With PET-OMat-S (machine-learned potential), we obtain for titanium aluminum telluride (Ti$_3$AlTe$_6$) [R$\bar{3}$] a bulk modulus B of 26 GPa.
Calculations on gold lead arsenide (AuPbAs) [P2$_1$3] with DFT (PBEsol) yield a bulk modulus B of 77 GPa.
Calculations on hafnium manganese phosphide (HfMn$_2$P$_2$) [I4/mmm] with DFT (PBEsol) yield a bulk modulus B of 223 GPa.
With EAM (force field), we obtain for FePd$_6$Ni intermetallic [P4/mmm] a bulk modulus B of 191 GPa.
Calculations on Hg$_2$ZnS$_2$Se [Cmc2$_1$] with PET-OMat-S (machine-learned potential) yield a bulk modulus B of 51 GPa.
Calculations on ScPt$_6$Cd intermetallic [P4/mmm] with DFT (PBEsol) yield a bulk modulus B of 225 GPa.
With DFT (PBEsol), we obtain for rubidium potassium zinc sulfide (RbKZnS) [F$\bar{4}$3m] a bulk modulus B of 19 GPa.
With DFT (PBEsol), we obtain for orthorhombic MoPO4 [#63] (at 15 GPa) (remark: not the ground state) a bulk modulus B of 154 GPa.
With PET-MAD-S 1.6 (machine-learned potential), we obtain for Sn$_2$Ca$_3$GeF$_{18}$ [R32] a bulk modulus B of 38 GPa.
Calculations on Fe4PdMn4 [I4/mmm] with SevenNet-l3i5 (machine-learned potential) yield a bulk modulus B of 221 GPa.
With SevenNet-l3i5 (machine-learned potential), we obtain for Ca2Pd3Ga [R-3m] a bulk modulus B of 84 GPa.
With DFT (PBEsol), we obtain for gamma-MoC [P-6m2] a bulk modulus B of 371 GPa.
Calculations on magnesium lead tin selenide (MgPb$_3$Sn$_2$Se$_6$) [P3m1] with PET-OMat-S (machine-learned potential) yield a bulk modulus B of 47 GPa.
With DFT (PBEsol), we obtain for aluminum zirconium oxide (Al$_2$ZrO$_5$) [Cmcm] a bulk modulus B of 168 GPa.
With MACE-MPA-0 (machine-learned potential), we obtain for FePtNiCu intermetallic [I$\bar{4}$m2] a bulk modulus B of 197 GPa.
With MACE-MPA-0 (machine-learned potential), we obtain for ThSi2-type BaGe$_2$ a bulk modulus B of 47 GPa.
With PET-MAD-S 1.6 (machine-learned potential), we obtain for Na$_2$SiS$_3$ [Cmc2$_1$] a bulk modulus B of 32 GPa.
With r2SCAN meta-GGA, we obtain for MgCd3Se2Te2 [P3m1] a bulk modulus B of 44 GPa.
With SevenNet-l3i5 (machine-learned potential), we obtain for CoNiAg2 [P-6m2] a bulk modulus B of 138 GPa.
Calculations on Ni$_5$PdIn$_2$ intermetallic [I4/mmm] with r2SCAN meta-GGA yield a bulk modulus B of 169 GPa.
Calculations on monoclinic AlBa2PSn [P2_1/m] with DFT (PBEsol) yield a bulk modulus B of 29 GPa.
Calculations on Nb$_3$ZrSi$_2$Sn$_2$ [P$\bar{6}$m2] with PET-OMat-S (machine-learned potential) yield a bulk modulus B of 121 GPa.
With MACE-MPA-0 (machine-learned potential), we obtain for Cd$_2$SnSTe$_2$ [C2/m] a bulk modulus B of 38 GPa.
With HSE06 hybrid DFT, we obtain for scandium silver silicide (ScAgSi$_2$) [P4/nmm] a bulk modulus B of 98 GPa.